Computed values

Within DFT-PBEsol, the band of the symmetric Mo-O stretch of O bonded to Mo (one mode per cell) at the reacting site before the step O-H* + O-MoO2Cl* → (O)2MoO2* + HCl (earlier: MoO2Cl2 binds at O-H and loses Cl as HCl) on amorphous InGaZnO4 surface with 6.9 OH groups per nm² (1.2 nm² supercell) (remark: not checked against measurements; one small patch, and a learned potential made the glass) is found to have a surface-normal component of the infrared intensity per cell of 37 km/mol.

Within r²SCAN+rVV10, the band of the antisymmetric Hf-O stretch of OH bonded to Hf (mixed with the bend of OH bonded to Hf; one mode per cell) at the reacting site before the step O-Hf(C5H5)(OH)2* + H2O → O-Hf(OH)3* + CpH (earlier: HfCp(NMe2)3 binds at O-H and loses NMe2 as HNMe2, then H2O replaces the grafted group's NMe2 with OH, releasing HNMe2 (twice)) on α-cristobalite SiO2(101) with 4.9 single silanols per nm² (1.6 nm² cell) (remark: not checked against measurements) is found to have a surface-normal component of the infrared intensity per cell of 0.1 km/mol.

Within DFT-PBEsol, the band of the bend of CH bonded to two C and Ru (the 2nd highest in wavenumber of 6 such; one mode per cell) at the reacting site after the step RuCp2 → Ru(C5H5)* + C5H5* on O/Ir(111) at θ = 1/4 ML, fcc hollow sites, (2×2) (1.0 nm² supercell) (remark: not checked against measurements; the product may have lower forms) is found to have a surface-normal component of the infrared intensity per cell of 0.0 km/mol.

Within r²SCAN+rVV10, the band of the antisymmetric Si-Cl stretch of Cl bonded to Si (one mode per cell) at the reacting site after the step SiH2Cl2(g) → SiHCl2* + H* (at an adatom and the nearest rest atom (bare Si and bare Si)) on clean Si(111) 2×2 adatom reconstruction (1.5 nm² supercell) (remark: not checked against measurements; the product may have lower forms) is found to have a surface-normal component of the infrared intensity per cell of 1.1 km/mol.

Within rev-vdW-DF2, the band of the antisymmetric deformation of CH3 bonded to C (6 modes per cell) at the reacting site after the step AsH2C(CH3)3(g) → AsHC(CH3)3* + H* (at two bonded surface atoms (bare Al and bare As)) on bare AlAs(110) (1.4 nm² supercell) (remark: not checked against measurements; the product may have lower forms) is found to have a surface-normal component of the infrared intensity per cell of 5.1 km/mol.

Within rev-vdW-DF2, the band of the rock of CH3 bonded to C (mixed with the Mo-N stretch of N bonded to C and Mo; the highest in wavenumber of 4 such; one mode per cell) at the reacting site after the step N-H* + Mo(NtBu)2(NMe2)2 → N-Mo(NtBu)2(NMe2)* + HNMe2 on β-Si3N4(0001) with NH2 and NH coverages of 6.0 and 6.0 nm⁻² (1.5 nm² supercell) (remark: not checked against measurements; the product may have lower forms) is found to have a surface-normal component of the infrared intensity per cell of 1.3 km/mol.

The band of the antisymmetric Ru-O stretch of O bonded to two Ru (one mode per cell) at the reacting site after the step RuO4 → RuO3* + O* on bare (0001)-oriented Ru (1.0 nm² supercell) was studied in rev-vdW-DF2 (remark: not checked against measurements; the product may have lower forms), where its surface-normal component of the infrared intensity per cell equals 0.9 km/mol.